Ba2BiAlS5 (space group Cmc21), (130) surface, S-terminated, with 2 S and S beneath by r2SCAN+rVV10 -> energy of occupied surface states above the valence band maximum 0.44 eV, isotropic part of the surface stress tensor (positive for tension) 0.0 N/m
phenakite-type Li2BeF4, (11-20) surface, terminated by half a plane of F, with 2 F and Li2Be beneath, from the bulk band edges by DFT-r2SCAN -> electron affinity 1.20 eV
Si, Bi_Si–Sb_Si pair by DFT-HSE06 -> (+2/+1) charge transition level above the VBM 0.79 eV, (+2/+1) charge transition level below the CBM 0.36 eV, (+1/0) charge transition level above the VBM 0.87 eV, (+1/0) charge transition level below the CBM 0.28 eV
double perovskite Ba2ZnMoO6, (110) surface, terminated by 2 O, with Ba2ZnMoO2 beneath, from the bulk band edges by DFT-HSE06 -> E_vac − E_VBM 6.97 eV
8H-SiC, point defect V_Si, Wyckoff site 2b, x = 1/3, y = 2/3, z = 0.12 by r2SCAN with HSE06 band edges -> (+2/+1) charge transition level above the VBM 1.47 eV, (+2/+1) charge transition level below the CBM 1.18 eV, (+1/−1) charge transition level above the VBM 1.91 eV, (+1/−1) charge transition level below the CBM 0.75 eV, (−1/−2) charge transition level above the VBM 2.59 eV, (−1/−2) charge transition level below the CBM 0.07 eV
Sr3Ta6Si4O26 (space group P-62m), point defect Ti_Ta by r2SCAN with HSE06 band edges -> N_unpaired (q = +2) 1, N_unpaired (q = +1) 0.00, N_unpaired (q = 0) 1, N_unpaired (q = -1) 0.00
V4SiC2 (space group Cmcm), (100) surface, ending in V4SiC2 over V4SiC2 by DFT-r2SCAN -> vacuum work function 3.95 eV
Cu2ScGaO4 (space group P-3m1), point defect H_i by r2SCAN with HSE06 band edges -> (0/−1) charge transition level above the VBM 2.25 eV, (0/−1) charge transition level below the CBM 0.27 eV
Ge2VI6 (space group C2/m) by r2SCAN+U+rVV10 -> V atomic magnetic moment μ(V) 2.70 μ_B
vasilite (Pd16S7), (100) surface, terminated by half a plane of Pd, with 3 S beneath and, on the other side, terminated by half a plane of Pd, with 2 Pd and 2 S beneath by DFT-r2SCAN -> surface energy averaged over both terminations 1.23 J/m², directionally averaged mean tensile surface stress f 1.6 N/m
AlTaO4 (space group C2/m), point defect Ta_Al by DFT-HSE06 -> (+2/+1) charge transition level above the VBM 4.29 eV, (+2/+1) charge transition level below the CBM 1.46 eV, (+1/0) charge transition level above the VBM 4.67 eV, (+1/0) charge transition level below the CBM 1.07 eV, (0/−1) charge transition level above the VBM 5.20 eV, (0/−1) charge transition level below the CBM 0.54 eV
PdPS (space group Pbcn), (100) surface, S-terminated, with Pd beneath, from the bulk band edges by DFT-HSE06 -> electron affinity 4.41 eV